Computed values

Formula & Space group & Functional & Result \\
\hline
LuMgPd2 intermetallic & P63/mmc & DFT (r2SCAN) & spectral bandwidth of optical hyperbolicity 0.00 eV; C* 20; color coordinate L* 75; a* 13; yellowness (b*) 15; minimum plasma energy over polarizations 4.84 eV \\
Sn12As2P7 & P-3m1 & DFT (r2SCAN) & spectral bandwidth of optical hyperbolicity 0.00 eV; C* 2; color coordinate L* 88; a* 1; yellowness (b*) -1; minimum plasma energy over polarizations 3.37 eV \\
CaLuPd2 & Fm-3m & DFT (r2SCAN) & spectral bandwidth of optical hyperbolicity 0.00 eV; C* 21; color coordinate L* 82; a* 5; yellowness (b*) 20; minimum plasma energy over polarizations 6.26 eV \\
niobium phosphide (NbP) & I41md & DFT (r2SCAN) & spectral bandwidth of optical hyperbolicity 0.00 eV; C* 4; color coordinate L* 76; a* 1; yellowness (b*) 4; flat-surface absorptance averaged over the solar spectrum 49 % \\
calcium palladium boride (CaPd3B) & Pm-3m & DFT (r2SCAN) & spectral bandwidth of optical hyperbolicity 0.00 eV; C* 6; color coordinate L* 82; a* -3; yellowness (b*) 5; minimum plasma energy over polarizations 3.98 eV \\
Ba7In2SbN2 & Cmmm & r2SCAN+rVV10 & spectral bandwidth of optical hyperbolicity 0.00 eV; C* 2; color coordinate L* 72; a* -2; yellowness (b*) 1; minimum plasma energy over polarizations 0.49 eV \\
ScGa2Al3 intermetallic & P4/mmm & DFT (r2SCAN) & spectral bandwidth of optical hyperbolicity 0.00 eV; C* 2; color coordinate L* 87; a* 1; yellowness (b*) -2; minimum plasma energy over polarizations 4.56 eV \\
LiAcSb2Se & P4/nmm & r2SCAN+rVV10 & spectral bandwidth of optical hyperbolicity 1.63 eV; C* 16; color coordinate L* 80; a* -6; yellowness (b*) 15; minimum plasma energy over polarizations 1.20 eV \\
AcTe & P63/mmc & DFT (r2SCAN) & spectral bandwidth of optical hyperbolicity 0.00 eV; C* 50; color coordinate L* 62; a* 14; yellowness (b*) 48; minimum plasma energy over polarizations 1.72 eV \\
CaCuGa intermetallic & Pnma & r2SCAN+rVV10 & spectral bandwidth of optical hyperbolicity 0.00 eV; C* 2; color coordinate L* 81; a* -2; yellowness (b*) 0.00; minimum plasma energy over polarizations 3.55 eV \\
niobium silicide (Nb3Si2) & P4/mbm & r2SCAN+rVV10 & spectral bandwidth of optical hyperbolicity 0.00 eV; C* 5; color coordinate L* 77; a* 2; yellowness (b*) 4; minimum plasma energy over polarizations 3.06 eV \\
strontium aluminum germanide (SrAlGe) & P-6m2 & DFT (r2SCAN) & spectral bandwidth of optical hyperbolicity 0.10 eV; C* 8; color coordinate L* 69; a* -8; yellowness (b*) -1; minimum plasma energy over polarizations 3.39 eV \\
Sr3CaPt intermetallic & Pm-3m & DFT (r2SCAN) & spectral bandwidth of optical hyperbolicity 0.00 eV; C* 34; color coordinate L* 85; a* -8; yellowness (b*) 33; minimum plasma energy over polarizations 2.97 eV \\
CaAl4 intermetallic & I4/mmm & DFT (r2SCAN) & spectral bandwidth of optical hyperbolicity 0.16 eV; C* 7; color coordinate L* 82; a* 2; yellowness (b*) -7; minimum plasma energy over polarizations 2.95 eV \\
Zr2SbN & P63/mmc & r2SCAN+rVV10 & spectral bandwidth of optical hyperbolicity 0.00 eV; C* 4; color coordinate L* 77; a* 4; yellowness (b*) -1; minimum plasma energy over polarizations 4.09 eV \\
BaPd2Sn2 intermetallic & P4/nmm & DFT (r2SCAN) & spectral bandwidth of optical hyperbolicity 0.00 eV; C* 25; color coordinate L* 83; a* -3; yellowness (b*) 24; minimum plasma energy over polarizations 3.04 eV \\
half-Heusler LiInSn & F-43m & DFT (r2SCAN) & spectral bandwidth of optical hyperbolicity 0.00 eV; C* 5; color coordinate L* 76; a* 2; yellowness (b*) -5; flat-surface absorptance averaged over the solar spectrum 47 % \\
CaIn2Pb intermetallic & P4/mmm & DFT (r2SCAN) & spectral bandwidth of optical hyperbolicity 0.00 eV; C* 1; color coordinate L* 91; a* 1; yellowness (b*) 0.00; minimum plasma energy over polarizations 7.64 eV \\
thorium ruthenium iodide (Th2RuI2) & P-3m1 & DFT (r2SCAN) & spectral bandwidth of optical hyperbolicity 0.00 eV; C* 7; color coordinate L* 67; a* -4; yellowness (b*) 6; minimum plasma energy over polarizations 0.20 eV \\
sodium tin fluoride (NaSnF) & P4/mmm & r2SCAN+rVV10 & spectral bandwidth of optical hyperbolicity 3.30 eV; C* 1; color coordinate L* 84; a* 0.00; yellowness (b*) -1; minimum plasma energy over polarizations 2.05 eV \\
BaMgGa3 intermetallic & I-4m2 & DFT (r2SCAN) & spectral bandwidth of optical hyperbolicity 0.00 eV; C* 2; color coordinate L* 80; a* 0.00; yellowness (b*) -2; minimum plasma energy over polarizations 3.25 eV \\
Ni2AsPo2 & P63/mmc & r2SCAN+rVV10 & spectral bandwidth of optical hyperbolicity 0.00 eV; C* 4; color coordinate L* 80; a* 2; yellowness (b*) 4; minimum plasma energy over polarizations 2.54 eV \\
ZrBCl & P-3m1 & DFT (r2SCAN) & spectral bandwidth of optical hyperbolicity 0.51 eV; C* 3; color coordinate L* 64; a* -2; yellowness (b*) 2; minimum plasma energy over polarizations 0.43 eV \\
ZrIn3 intermetallic & I4/mmm & DFT (r2SCAN) & spectral bandwidth of optical hyperbolicity 0.00 eV; color coordinate L* 82; minimum plasma energy over polarizations 2.95 eV \\
half-Heusler CuCdSb & - & r2SCAN+rVV10 & spectral bandwidth of optical hyperbolicity 0.00 eV; C* 7; color coordinate L* 83; a* -6; yellowness (b*) -4; minimum plasma energy over polarizations 5.01 eV \\
MgAuGa intermetallic & P-62m & DFT (r2SCAN) & spectral bandwidth of optical hyperbolicity 0.00 eV; C* 2; color coordinate L* 84; a* 2; yellowness (b*) 1; minimum plasma energy over polarizations 5.61 eV \\
K3RhAs & P4/nmm & DFT (r2SCAN) & spectral bandwidth of optical hyperbolicity 0.00 eV; C* 2; color coordinate L* 59; a* 0.00; yellowness (b*) 2; minimum plasma energy over polarizations 1.40 eV \\
platinum zinc germanide (Pt2ZnGe2) & P-3m1 & DFT (r2SCAN) & spectral bandwidth of optical hyperbolicity 0.00 eV; C* 4; color coordinate L* 82; a* -3; yellowness (b*) 2; minimum plasma energy over polarizations 5.26 eV \\
CaGaN & P4/nmm & DFT (r2SCAN) & spectral bandwidth of optical hyperbolicity 0.70 eV; C* 18; color coordinate L* 64; a* 12; yellowness (b*) 13; minimum plasma energy over polarizations 1.92 eV \\
rock-salt SnS & Fm-3m & DFT (r2SCAN) & spectral bandwidth of optical hyperbolicity 0.00 eV; C* 3; color coordinate L* 79; a* -1; yellowness (b*) -3; flat-surface absorptance averaged over the solar spectrum 48 % \\
copper nickel sulfide (CuNiS4) & P21/c & DFT (r2SCAN) & spectral bandwidth of optical hyperbolicity 0.00 eV; C* 11; color coordinate L* 56; a* 5; yellowness (b*) -10; flat-surface absorptance averaged over the solar spectrum 65 % \\
yttrium indium carbide (Y7In3C2) & Cmmm & DFT (r2SCAN) & spectral bandwidth of optical hyperbolicity 0.00 eV; C* 3; color coordinate L* 76; a* 2; yellowness (b*) -2; minimum plasma energy over polarizations 1.50 eV \\